Compound & Case & Method & Remark & Result \\
\hline
a-In–Ga–Zn–O with cation ratio In:Ga:Zn = 10:1:1 & 6 Ga atoms, defect-free, melt-quenched sample 3 & DFT-r2SCAN & not checked against measurements; a learned potential made the glass & average initial-state Ga 1s binding energy shift of the 3 atoms coordinated by 5 O, relative to the average over all Ga atoms 0.06 eV \\
amorphous In-Ga-Zn oxide (In:Ga:Zn = 1:1:2) & 18 Ga atoms, defect-free, quenched sample 3 & DFT-r2SCAN & not checked against measurements; a learned potential made the glass & average initial-state Ga 1s binding energy shift of the 13 atoms coordinated by 4 O, relative to the average over all Ga atoms 0.03 eV; average initial-state Ga 1s binding energy shift of the 5 atoms coordinated by 5 O, relative to the average over all Ga atoms -0.08 eV \\
glassy InGaZnO$_{4}$ & 24 Ga atoms, defect-free, melt-quenched sample 3 & DFT-r2SCAN & not checked against measurements; a learned potential made the glass & average initial-state Ga 1s binding energy shift of the 20 atoms coordinated by 4 O, relative to the average over all Ga atoms 0.01 eV; average initial-state Ga 1s binding energy shift of the 4 atoms coordinated by 5 O, relative to the average over all Ga atoms -0.06 eV \\
amorphous In-Ga-Zn oxide (In:Ga:Zn = 2:2:1) & 28 Ga atoms, defect-free, quenched sample 8 & DFT-r2SCAN & not checked against measurements; a learned potential made the glass & average initial-state Ga 1s binding energy shift of the 25 atoms coordinated by 4 O, relative to the average over all Ga atoms 0.03 eV \\